Simulation summary

YNb2B6 (10-10) surface (P6/mmm), 18.8 Å film; DFT-HSE06 (remark: doubtful: it includes the strain energy of another functional's geometry); specific surface energy: 3.9 J/m²
Ag5Cu4 (10-10) surface (P-3m1), 9.6 Å film; DFT-PBEsol; specific surface energy: 1.2 J/m²
Be2Hf (11-20) surface (P6/mmm), 9.4 Å film; SCAN+rVV10; specific surface energy: 2.9 J/m²
FeCo5Ni2 (I4/mmm), (100) surface, 3.5 Å film; r2SCAN+rVV10 (remark: doubtful: it includes the strain energy of another functional's geometry); specific surface energy: 2.7 J/m²
AuTe2Cl (Cm), (010) surface, 4.0 Å film; DFT-HSE06 (remark: doubtful: it includes the strain energy of another functional's geometry); specific surface energy: 0.3 J/m²
AuAg2Sn (100) surface (I-4m2), 6.5 Å film; r2SCAN+rVV10; specific surface energy: 1.0 J/m²
MgCd2STe2 (11-20) surface (P3m1), 11.0 Å film; DFT-PBEsol; specific surface energy: 0.3 J/m²
Zr4NiGa (P4/mcc), (101) surface, 8.2 Å film; DFT-HSE06 (remark: doubtful: it includes the strain energy of another functional's geometry); specific surface energy: 1.7 J/m²
ScNiC2 (100) surface (P4/nmm), 10.0 Å film; MACE-MPA-0 (machine-learned potential); specific surface energy: 1.7 J/m²
UNi2Sn (Fm-3m), (110) surface, 6.8 Å film; PET-OMat-S (machine-learned potential); specific surface energy: 1.2 J/m²
MgScGa (001) surface (Pnma), 16.6 Å film; DFT-PBEsol; specific surface energy: 1.3 J/m²
SrMgAu2Ge2 (11-20) surface (P-3m1), 11.1 Å film; DFT-r2SCAN; specific surface energy: 0.9 J/m²
Zr3Pd5 (110) surface (P4/mmm), 7.3 Å film; DFT-PBEsol; specific surface energy: 1.6 J/m²
BaMnPF (100) surface (P4/nmm), 3.9 Å film; DFT (LDA) (remark: doubtful: it includes the strain energy of another functional's geometry); specific surface energy: 0.8 J/m²
ScAg4 (110) surface (I4/m), 4.6 Å film; HSE03 (remark: doubtful: it includes the strain energy of another functional's geometry); specific surface energy: 1.1 J/m²
Hf2CSb (11-20) surface (R-3m), 6.8 Å film; DFT-r2SCAN; specific surface energy: 1.7 J/m²
Sr6Pt2Au (11-20) surface (P-31m), 14.8 Å film; SOGGA (remark: doubtful: it includes the strain energy of another functional's geometry); specific surface energy: 0.6 J/m²
Hf2TaC2N (11-20) surface (P3m1), 9.6 Å film; DFT-r2SCAN; specific surface energy: 3.3 J/m²
NiAu2Zn3 (110) surface (P4/mmm), 8.5 Å film; DFT-r2SCAN; specific surface energy: 1.1 J/m²
tetragonal Heusler FeRh2Sn (100) surface, 8.2 Å film; DFT (LDA) (remark: doubtful: it includes the strain energy of another functional's geometry); specific surface energy: 2.1 J/m²
NiAu2 (110) surface (I4/mmm), 10.0 Å film; MACE-MPA-0 (machine-learned potential); specific surface energy: 1.1 J/m²
K2CdSnS4 (001) surface (I-42m), 10.1 Å film; SevenNet-l3i5 (machine-learned potential); specific surface energy: 0.6 J/m²
La6ZnIn5 (Cmmm), (010) surface, 16.4 Å film; DFT-r2SCAN (remark: doubtful: it includes the strain energy of another functional's geometry); specific surface energy: 0.7 J/m²
CoPtNiAl (11-20) surface (R3m), 6.7 Å film; DFT-r2SCAN (remark: doubtful: it includes the strain energy of another functional's geometry); specific surface energy: 1.7 J/m²